First-principles data

We ran r2SCAN with HSE06 band edges on a V$_{\mathrm{Sb}}$ center in BiSnSbO$_6$ (P$\bar{3}$1c) and found that its charge-state transition level (0/2-) referenced to the VBM is 0.95 eV, its charge-state transition level (0/2-) under the CBM is 2.49 eV, its charge-state transition level (2-/3-) referenced to the VBM is 1.17 eV, its charge-state transition level (2-/3-) under the CBM is 2.28 eV, its charge-state transition level (3-/5-) referenced to the VBM is 1.46 eV and its charge-state transition level (3-/5-) under the CBM is 1.98 eV.

When Eu on La's site in LaNbO4 (I41/a) is calculated with r2SCAN with HSE06 band edges (remark: further charges may be stable), the charge-state transition level (0/-) referenced to the VBM is 3.56 eV and the charge-state transition level (0/-) under the CBM is 2.21 eV.

When a P$_{\mathrm{N}}$ center in NaLiB$_2$N$_2$H$_{10}$ (P$\bar{1}$) (site 2i at 0.11 0.76 0.14) is calculated with DD-RSH-CAM, the charge-state transition level (2+/0) referenced to the VBM is 3.34 eV and the charge-state transition level (2+/0) under the CBM is 4.84 eV.

We ran r2SCAN with HSE06 band edges on a V$_{\mathrm{Pd}}$ center in Ba$_2$CaPd$_3$O$_6$ (Fmmm) (site 16n at 0.16 0 0.15) (remark: further charges may be stable) and found that its charge-state transition level (-/2-) referenced to the VBM is 0.74 eV and its charge-state transition level (-/2-) under the CBM is 2.32 eV.